Calculated properties

[RPBE] (11-20)-oriented Li3Rh3Pd2In2 surface (R-3m, rhombohedral) (remark: on (11−20), C next to Rh, O to Li, Pd and Rh): energy of CO2's fragments side by side in RPBE = -0.78 eV
[RPBE] (100)-oriented Sc2ZrS4 surface (I4/mmm, tetragonal) (remark: on (100), C next to Sc, O to Zr): energy of CO2's fragments side by side in RPBE = -0.78 eV
[RPBE] (11-20)-oriented Cu31Zn6Ga14 surface (R3m, rhombohedral) (remark: on the Cu9Zn2Ga4 side of (11−20), C next to Cu, O to Cu, Ga and Zn): energy of CO2's fragments side by side in RPBE = 0.66 eV
[RPBE] (110)-oriented FeAlCrO4 surface (Imma, orthorhombic) (remark: on (110), C next to Cr, O to Fe): energy of CO2's fragments side by side in RPBE = 0.93 eV